Computed values

PBEsol run on monoclinic IrY2Ge(010) slab [P2_1/m], film thickness 8.2 Å finished: workfunction = 3.62 eV
HSE06 run on ZnNiY2, (110) thin film, about 10 Å thick, with lutetium in place of the outermost yttrium finished: workfunction = 3.37 eV
r2SCAN run on orthorhombic Pt4CoFe5(110) slab [Pmmm], film thickness 4.3 Å finished: workfunction = 4.75 eV
r2SCAN run on monoclinic Zn2Ca3Sr4(010) slab [C2/m], film thickness 8.5 Å finished: workfunction = 2.66 eV
HISS run on tetragonal ZnCoFe(100) slab [I4mm], film thickness 11.4 Å finished: workfunction = 3.76 eV
vdW-DF-C09 run on NiIrO4, (010) thin film, approximately 12 Å in thickness, {110}-oriented with respect to the parent tetragonal axes finished: workfunction = 6.81 eV
LDA run on RhSbS3, nickel replacing rhodium in a sheet, site fraction 1/8 finished: workfunction = 5.24 eV
vdW-DF-cx run on Cr6Ta7, (10-11) thin film, about 8 Å thick, with tungsten in place of the outermost chromium finished: workfunction = 4.35 eV
r2SCAN run on tetragonal NiCo2(100) slab [I4/mmm], film thickness 4.9 Å finished: workfunction = 4.53 eV
LDA run on cubic FeCo(110) slab [Pm-3m], film thickness 7.9 Å finished: workfunction = 5.25 eV
HSE06 run on tetragonal InPd4Y5(101) slab [P4/mmm], film thickness 10.3 Å (remark: doubtful: the cells may differ in a second way, such as a distortion that only some of them made, so their differences needn't come from the stated change) finished: workfunction = 3.59 eV
PBEsol run on tetragonal Al2GaP2Sb(100) slab [I-4m2], film thickness 6.0 Å (remark: doubtful) finished: workfunction = 4.97 eV
HSE06 run on tetragonal FeLaCN(100) slab [P4/nmm], film thickness 7.2 Å finished: workfunction = 2.56 eV
GAM run on monoclinic Sn3In8(100) slab [C2/m], film thickness 10.2 Å finished: workfunction = 3.74 eV
OFR2 run on GaZn2CaSi, (100) thin film, approximately 8 Å thick, indexed in the ordered unit cell, with La on the outermost Ca sites finished: workfunction = 3.57 eV
r2SCAN run on MnPd10 [C2/m], (001) surface, 5.9 Å film (remark: doubtful) finished: workfunction = 4.81 eV